{"compound": "gas-phase reaction HfCl(NH2)3 → Hf(NH2)3 + Cl", "method": "ωB97M(2)//PBE0-D3(BJ)", "remark": "not checked against measurements", "BDE at 298 K [kJ/mol]": 530.8}
{"compound": "ionizing electron–W(CO)3(PH3) collision in the gas phase that yields the W(CO)3 cation, a neutral PH3 fragment and 2 free electrons", "method": "r2SCAN-D4//ωB97X-D3(BJ)", "remark": "not checked against measurements", "Eth (thermochemical, 0 K) [eV]": 9.80}
{"compound": "the gas-phase dissociative ionization e⁻ + W(tBu)Cl5 → W(tBu)Cl4⁺ + Cl + 2 e⁻", "method": "ωB97M-V//ωB97X-D3(BJ)", "remark": "not checked against measurements; a ground state's spin is unsure", "Eth (thermochemical, 0 K) [eV]": 9.82}
{"compound": "CH3CHC(a) → CH2CHC(a) + H(a) on the Ir(211) facet", "method": "rev-vdW-DF2", "remark": "not checked against measurements", "ΔE_rxn (species adsorbed separately) [eV]": -0.57}
{"compound": "gas-phase ion-pair formation e⁻ + Si(OMe)3 → Si(OMe)2⁺ + OCH3⁻ + e⁻", "method": "ωB97M-V//ωB97X-D3(BJ)", "remark": "not checked against measurements", "Eth (thermochemical, 0 K) [eV]": 9.74}
{"compound": "gas-phase dissociative ionization e⁻ + C6H6 → Ph⁺ + H + 2 e⁻", "system": "parent molecule: benzene", "method": "r2SCAN-D4//ωB97X-D3(BJ)", "Eth (thermochemical, 0 K) [eV]": 12.80}
{"compound": "dimerized Si(100)-(2×1) surface saturated with one H atom per dimer atom", "system": "acetic acid adsorbed, supercell area of 1.18 nm²", "method": "r2SCAN+rVV10", "shortest distance from the molecule's O to the surface's Si [angstrom]": 3.16}
{"compound": "(2×1)-reconstructed Si(001) slab with the remaining surface sites capped by H atoms", "system": "reaction F* + H* → HF(g) (recombinative desorption) at the two atoms of one dimer (Si-F and Ge-H), simulation cell of area 2.36 nm²", "method": "r2SCAN+rVV10", "remark": "its k-points omit Γ, so the gap may be too wide", "pre-reaction HOMO level of the slab relative to E_vac [eV]": -5.47, "E_LUMO of the slab vs. vacuum (before the step) [eV]": -3.50, "post-reaction HOMO level of the slab relative to E_vac (any gaseous by-product removed) [eV]": -5.27}